Simulation summary

## hydroxylated monoclinic HfO2(001), with 7.6 bridging OH per nm², reaction O-H* + Ti(OiPr)4 → O-Ti(OiPr)3* + iPrOH (first ligand exchange), 1.06 nm² cell
r2SCAN+rVV10 results
remark: crowded by its periodic images
Bader charge of the reacting H atom at the transition state: 0.62 e
Bader charge of the reacting Ti atom at the transition state: 2.31 e